Computed values

Q: What does PET-OMat-S (machine-learned potential) give for Mn2CoInN (space group P4/mmm) (+2% biaxial strain in the (001) plane, other dimensions held)?
A: The energy relative to the unstrained cell is 4.665 meV/atom and the mean in-plane stress, positive in tension is 2.780 GPa.

Task: estimate the PET-OMat-S (machine-learned potential) result for CaK₂Se₂ (space group P-3m1) (+0.8% (10-10) biaxial strain).
Answer: energy relative to the unstrained cell 0.384 meV/atom and mean in-plane stress, positive in tension 0.222 GPa

Task: estimate the HSE03 result for HfRhP (space group Pnma) (+1.5% (001) biaxial strain).
Answer: energy relative to the unstrained cell 7.962 meV/atom and mean in-plane stress, positive in tension 5.590 GPa

Task: estimate the SevenNet-0 (machine-learned potential) result for NbMoRuCo (space group F-43m) (uniaxial strain ∥ [111]: -2.4%).
Answer: energy relative to the unstrained cell 4.439 meV/atom and uniaxial stress, positive in tension -4.084 GPa

Task: estimate the PET-MAD-S 1.6+D3(BJ) (machine-learned potential) result for indium(III) telluride (space group Cmc2₁) (+1% (001) biaxial strain).
Answer: energy relative to the unstrained cell 1.131 meV/atom and mean in-plane stress, positive in tension 0.513 GPa

Q: What does MEAM (force field) give for Mn₅CoNi (space group R3m) (-2% (0001) biaxial strain)?
A: The energy relative to the unstrained cell is 8.307 meV/atom and the mean in-plane stress, positive in tension is -5.849 GPa.

Q: What does PET-OMat-S (machine-learned potential) give for copper(I) tetracyanoborate (space group P-43m) (-2% (110) biaxial strain)?
A: The energy relative to the unstrained cell is 1.658 meV/atom and the mean in-plane stress, positive in tension is -0.862 GPa.

Task: estimate the r2SCAN+rVV10 result for W₂Mo₂SeTe₇ (space group P3m1) (uniaxial strain ∥ [1-100]: -1%).
Answer: energy relative to the unstrained cell 1.080 meV/atom and uniaxial stress, positive in tension -1.337 GPa